DFT results

the reaction MoF6* + Al* → MoF5* + AlF* on Mo(111) by harmonic transition-state theory on rev-vdW-DF2 (remark: this method missed its lab check on barriers; further bonds break past the saddle) => log10 of the forward rate constant in s⁻¹ (200 °C, per site at unit coverages) 4.7, log10 of the forward rate constant in s⁻¹ (300 °C, per site at unit coverages) 5.8, log10 of the forward rate constant in s⁻¹ (400 °C, per site at unit coverages) 6.6, log10 of the backward rate constant in s⁻¹ (300 °C, per site at unit coverages) -14.0
reaction Ru(acac)3* → Ru(CH3C(O)CHC(CH2)O)(acac)2* + H* on Ru(0001) precovered with 5.0 H per nm², 1.59 nm² cell, acac: acetylacetonate by harmonic transition-state theory on optB88-vdW//rev-vdW-DF2 (remark: the same calculation in rev-vdW-DF2 missed its lab check on clean surfaces' barriers; the search may have missed a lower arrangement of the layer; may be too fast, as any rise to the separated fragments isn't counted) => log10 of the forward rate constant in s⁻¹ (200 °C) 11.2, log10 of the forward rate constant in s⁻¹ (300 °C) 11.4, log10 of the forward rate constant in s⁻¹ (400 °C) 11.5